RbAgHfTe3 (P21/m, No. 11), (010) surface, slab thickness = 8.3 Å | PET-MAD-S 1.6 (machine-learned potential) | surface formation energy: 0.33 J/m2